Compound  Symmetry  Case  Method  Formation energy [eV]
LaRhPd2Al4  R-3m  neutral Al-on-Rh antisite, 32-atom cell, from the pure elements  PBEsol  2.17